- La3Y5Al8O24 in Pm: DFT (r2SCAN) shear modulus 123 GPa, Young's modulus 306 GPa
- monoclinic CaSi2O5 in P21/c: r2SCAN+rVV10 shear modulus 52 GPa, Young's modulus 128 GPa
- delta′-SrSiO3: DFT (r2SCAN) shear modulus 45 GPa, Young's modulus 115 GPa
- monoclinic CoTh2Ge2 in C2/m: DFT (r2SCAN) shear modulus 45 GPa, Young's modulus 116 GPa